When a free-standing HfO2 slab (parent phase: antipolar orthorhombic Pbca, orientation: (001), cation layers: 6) (orientation given for a 10.0 × 5.2 × 5.0 Å bulk cell, uncapped, gadolinium doping in the second cation plane, 2 Gd in place of Hf with 1 oxygen vacancy per 52 Å² cell) is calculated with r2SCAN on r2SCAN+rVV10 geometries (remark: not checked against measurements; includes a move of the O vacancy to the surface), the solution energy relative to bixbyite Gd2O3 and monoclinic HfO2 is 0.035 eV per Gd and the change in vacuum-level discontinuity on dopant incorporation (surface near the dopants minus remote surface) is 0.02 eV. We ran LDA on r2SCAN+rVV10 geometries on an isolated slab with 6 metal-atom layers built from bulk ferroelectric Pca21 Hf0.5Zr0.5O2 in the (010) orientation (polar c axis, Hf/Zr ordered in alternate planes, 2 × 1 lateral cell, clean slab, 2 substitutional Gd at Hf sites with 1 vacant O site per 53 Å² cell, dopants in the middle of the slab) (remark: not checked against measurements; the doped film is only metastable; includes a rearrangement of a face) and found that its solution energy relative to bixbyite Gd2O3 and monoclinic HfO2 is -0.241 eV per Gd and its abs. change in face-to-face E_vac offset (doped vs. undoped) is 0.07 eV.